{"formula": "C3H2AgN3O3", "sg": "P21/c", "xc": "r2SCAN+rVV10", "electric field gradient Vzz at Ag [×10²¹ V/m²]": -8.40, "electric field gradient asymmetry η at the silver nucleus": 0.78}